DFT results

α-quartz germanium dioxide (space group P3₁21, trigonal), Al_Ge, charge +1, spin 1, about C2 symmetry, nucleus: Ge with 4 O at 1.71 to 1.86 Å, 1.86 Å from the atom with the most spin, mean of 2 alike by DD-PBE0 on HSE06 geometries -> nuclear quadrupole coupling constant C_Q of ⁷³Ge -63.2 MHz, local spin population from Voronoi analysis -0.010 electrons